Task: estimate the DFT-LDA result for GaInO6Sc2 (R3) (remark: doubtful: it includes the strain energy of another functional's geometry).
Answer: alloy formation enthalpy from the R3c parent compounds ScInO3 and ScGaO3 7.810 meV per atom